harmonic transition-state theory on optB88-vdW//rev-vdW-DF2 gives dissociation of adsorbed cyclo[CH(O)CHCHCHCH] into cyclo[CCHCH(O)CHCH]* and H* on Ru(10-11) (remark: the same calculation in rev-vdW-DF2 missed its lab check on barriers) a log10 of the forward rate constant in s⁻¹ at 200 °C of 7.0, a log10 of the forward rate constant in s⁻¹ at 300 °C of 8.1, a log10 of the forward rate constant in s⁻¹ at 400 °C of 8.9 and a log₁₀(k_−1/s⁻¹), reverse step, per site with θ = 1 for each reacting adsorbate, T = 300 °C of 7.5.
harmonic transition-state theory on optB88-vdW//rev-vdW-DF2 gives the reaction CH3CH2C(C)O* + O* → CH3CHC(C)O* + OH* on Mo(321) (remark: the same calculation in rev-vdW-DF2 missed its lab check on barriers) a log10 of the forward rate constant in site⁻¹ s⁻¹ at 200 °C and unit coverages of 0.3, a log10 of the forward rate constant in site⁻¹ s⁻¹ at 300 °C and unit coverages of 2.5, a log10 of the forward rate constant in site⁻¹ s⁻¹ at 400 °C and unit coverages of 4.1 and a log₁₀(k_−1/s⁻¹), reverse step, per site with θ = 1 for each reacting adsorbate, T = 300 °C of 7.6.